DFT results

rev-vdW-DF2 predicts that Pt7Ni5 (Pmm2) (+2% biaxial strain in the (010) plane) has a density of states within about 0.4 eV of the Fermi level of 1.479 states/eV per atom, a spin polarisation near the Fermi level of -38.38 % and a largest spin moment on one atom of 0.764 μB.

PBEsol+DMFT predicts that Nb4SSe6Te (Cm, monoclinic) has a largest lasting moment of a d shell in the paramagnet of 0.256 μB, a largest instantaneous moment of a d shell of 1.715 μB and a mass enhancement of the quasiparticles of 1.162.